Simulation summary

MACE-MPA-0 (machine-learned potential) run on Gd3HfO in P-4m2, #115 finished: G_Hill = 42.01 GPa, VRH Young's modulus = 108.8 GPa, highest Gamma-point phonon wavenumber of the calculated cell = 354.4 cm^-1, isotropic Poisson ratio (VRH) = 0.294, polycrystalline P-wave velocity = 3.884 km s⁻¹, isotropic aggregate V_S = 2.096 km s⁻¹
vdW-DF-cx run on ordered Cd0.5Hg1.5PbSiP4 in C2, #5 (remark: doubtful: it includes the strain energy of another functional's geometry) finished: ΔH_f = 0.01 eV/atom